HSE06 ΔSCF on r2SCAN+rVV10 geometries run on Si(100)-(2×1), with one Cl on each dimer atom, C atom (in C7H6O; bonded to 3 C) of reacted benzaldehyde (inserted into a surface Si-Si bond), coverage 0.85 per nm² (remark: not checked against measurements; other products may be lower) finished: core-level C 1s binding-energy shift (relative to C bonded to 3 C in gaseous benzaldehyde) = -1.12 eV
rev-vdW-DF2 run on cyclo[CH(O)CHCHCHCHCH]* on Rh(211) finished: net Bader charge on the adsorbate = -0.52 e, work function change on adsorption (one adsorbate per 1.07 nm²) = -0.49 eV, highest harmonic wavenumber of the adsorbate = 3037 cm-1
r2SCAN+rVV10 run on single Ta atom on freestanding pristine monolayer MoTe₂ in the 1H phase, at the energy maximum along the penetration reaction coordinate (remark: the spin state depends on the k-mesh; the top is a crossing of two electronic states) finished: Hirshfeld moment of Ta = 1.95 μB, net spin moment = 3 μB
LC-ωPBE-D3(BJ)/SMD//B3LYP-D4 run on Ge–Ge bond scission in the Ge model cluster GeH₂(GeH₃)–GeH₃ by F⁻(aq), 3 more waters included explicitly, 1 mol dm⁻³ etchant, proceeds directly with no adduct (remark: this method missed its lab check) finished: Gibbs energy of the reactant complex relative to the separated reactants (25 °C) = 35.5 kJ/mol, Gibbs energy of the intermediate relative to the separated reactants (with the bond broken and a new group on the center, 25 °C) = 158.0 kJ/mol, Gibbs energy of the second transition state relative to the separated reactants (Ge-O forms and H transfer, 25 °C) = 171.6 kJ/mol, Gibbs energy of the product complex relative to the separated reactants (25 °C) = 74.0 kJ/mol
PBEsol on HSE06 geometries run on zinc-blende GaAs (F-43m), vacancy of As, charge 0, spin 1/2, about Cs symmetry, nucleus: Ga with 4 As at 2.45 to 2.46 Å, 4.13 Å from the atom with the most spin (remark: this charge is never the stable one; the isotropic part lacks core polarization) finished: isotropic ⁶⁹Ga hyperfine coupling a = 123 MHz, axial ⁶⁹Ga hyperfine coupling b (A∥ = a + 2b) = 4.71 MHz
LAK on r2SCAN geometries run on amorphous In-Ga-Zn-O (In:Ga:Zn = 1:1:2), Ga atom (bonded to 4 O; 2.21 Å from the defect) at interstitial H (charge -1; as H on metal; nearest metals Zn at 1.7 Å, Zn at 1.8 Å, Ga at 2.2 Å, Zn at 2.9 Å and Zn at 3.1 Å) (remark: such values missed their lab check; a learned potential made the glass; usually not the lowest form at this charge; includes a lasting rearrangement of the glass; the sign means little, as η is near 1) finished: quadrupole coupling C_Q of ⁷¹Ga = -22.2 MHz
rev-vdW-DF2 run on elementary step MoO₂F₂* + * → MoOF₂* + O* on Mo(110) (remark: this method missed its lab check; it probably has a faster way to split) finished: activation barrier from the adsorbed reactant = 0.22 eV, energy of the transition state relative to the gas-phase reactant = -3.84 eV
PBE0-D3(BJ)//ωB97X-D3(BJ) run on GeF(g) + e⁻ → Ge⁻(g) + F(g) (remark: not checked against measurements) finished: thermochemical threshold energy at 0 K = 3.86 eV